Simulation summary

HSE06+D3(BJ) run on Sb4Te7Y (P-3m1, trigonal), neutral Te vacancy (VTe) (site 1 of 4), 36-atom cell, chemical potentials of the pure elements (remark: doubtful: it includes the strain energy of another functional's geometry) finished: energy of formation = 1.3 eV
r²SCAN run on CrMnSi2Y (I-4m2, tetragonal), neutral Y-on-Cr antisite (YCr), 25-atom cell, chemical potentials of the pure elements finished: energy of formation = 1.9 eV
r²SCAN run on CuPt2Zn (I4/mmm, tetragonal), neutral Pt vacancy (VPt), 32-atom cell, chemical potentials of the pure elements finished: energy of formation = 1.5 eV
r2SCAN+SOC run on Nb2S8TaW (R3m, rhombohedral), neutral Ta-on-Nb antisite (TaNb) (site 2 of 2), 36-atom cell, chemical potentials of the pure elements (remark: doubtful: it includes the strain energy of another functional's geometry) finished: energy of formation = 0.0 eV
MS0 run on ZrPd2 (I4/mmm), neutral Pd vacancy, 27-atom cell, Pd-rich (remark: doubtful: it includes the strain energy of another functional's geometry) finished: energy of formation = 1.9 eV
r2SCAN+D4 run on As3La4Se (P2/c, monoclinic), neutral As-on-Se antisite (AsSe), 32-atom cell, chemical potentials of the pure elements finished: energy of formation = 1.1 eV
MACE-MPA-0 (machine-learned potential) run on SnSi9 (I-4), neutral Si interstitial, 30-atom cell, Sn-rich finished: energy of formation = 2.5 eV
r2SCAN+D3(BJ)-ATM run on Ga3InSb4 (Pm, monoclinic), neutral Sb vacancy (VSb) (site 2 of 4), 32-atom cell, chemical potentials of the pure elements (remark: doubtful: it includes the strain energy of another functional's geometry) finished: energy of formation = 2.8 eV
MACE-MPA-0 (machine-learned potential) run on MoNi2Pt (I4/mmm, tetragonal), neutral Mo vacancy (VMo), 32-atom cell, chemical potentials of the pure elements finished: energy of formation = 1.3 eV
GGA-PBEsol run on Zr2Al2Si2C5 (R-3m), neutral Al vacancy, 33-atom cell, from the pure elements finished: energy of formation = 4.1 eV
r²SCAN run on La5Sn3Br (P63/mcm), neutral La vacancy (7-fold site), 36-atom cell, from the pure elements finished: energy of formation = 2.2 eV
r²SCAN run on OSe2VY (C2/m, monoclinic), neutral Se vacancy (Vac_Se) (3-fold site), 30-atom cell, chemical potentials of the pure elements finished: energy of formation = 3.4 eV
r2SCAN+D3(BJ) run on LiBaOH (P4/nmm), neutral Ba vacancy, 32-atom cell, from the pure elements finished: energy of formation = 7.7 eV
PET-OMat-S (machine-learned potential) run on Ag3Pd4Te (I4/mmm, tetragonal), neutral Ag-on-Te antisite (AgTe), 32-atom cell, chemical potentials of the pure elements finished: energy of formation = 0.5 eV
GGA-PBEsol run on Br3Ca3Sb (Pm-3m, cubic), neutral Ca vacancy (VCa), 28-atom cell, chemical potentials of the pure elements (remark: doubtful) finished: energy of formation = 4.6 eV
HSE06 run on Mg2RuH6 (Fm-3m), neutral H vacancy, 72-atom cell, from the pure elements (remark: doubtful: it includes the strain energy of another functional's geometry) finished: energy of formation = 1.4 eV
vdW-DF2 run on BGaInP3 (Cm, monoclinic), neutral In vacancy (VIn), 36-atom cell, chemical potentials of the pure elements (remark: doubtful: it includes the strain energy of another functional's geometry) finished: energy of formation = 1.3 eV
MS0 run on hafnium tetraiodide (P-1, triclinic), neutral Hf vacancy (VHf), supercell size: 30 atoms, chemical potential limit: Hf-rich (remark: doubtful: it includes the strain energy of another functional's geometry) finished: energy of formation = 5.7 eV
PET-OMAD-S (machine-learned potential) run on AlAu3Pd (C2/m, monoclinic), neutral Au interstitial (Au_i), 30-atom cell, chemical potentials of the pure elements finished: energy of formation = 2.6 eV
MS1 run on As2YbZn2 (P-3m1, trigonal), neutral Yb vacancy (VYb), 30-atom cell, chemical potentials of the pure elements (remark: doubtful: it includes the strain energy of another functional's geometry) finished: energy of formation = 4.2 eV
optB88-vdW run on MgVF6 (R-3), neutral V-on-Mg antisite, 32-atom cell, from the pure elements (remark: doubtful: it includes the strain energy of another functional's geometry) finished: energy of formation = 1.4 eV
r2SCAN-L run on MgZr3 (Pmmn, orthorhombic), neutral Mg interstitial (Mg_i), supercell size: 32 atoms, chemical potential limit: Mg-rich (remark: doubtful: it includes the strain energy of another functional's geometry) finished: energy of formation = 3.2 eV
PET-OMat-S (machine-learned potential) run on Al2NY6 (Fm-3m, cubic), neutral N vacancy (VN), 36-atom cell, chemical potentials of the pure elements finished: energy of formation = 3.9 eV
MACE-MPA-0 (machine-learned potential) run on AlGa5N5P (Cm, monoclinic), neutral N vacancy (VN) (site 3 of 5), 36-atom cell, chemical potentials of the pure elements finished: energy of formation = 2.3 eV